crystal	symmetry	theory	enthalpy of formation [eV/atom]
NaBa5(BO3)3Te	I4cm	HSE06	-2.68
CaO12Ti4Zn3	Im-3	r2SCAN	-2.83
Ag2SiTe3	Imm2	HSE06	-0.14
Al2NiRh	Fm-3m	PBEsol	-0.82
La12GaSi5	Immm	r2SCAN+rVV10	-0.55
Hf8PS4Se3Si8	P4mm	r2SCAN	-1.15
Nb7O8	Cmmm	r2SCAN	-2.33
Ag3Ba2C8	R-3m	r2SCAN+rVV10	-0.13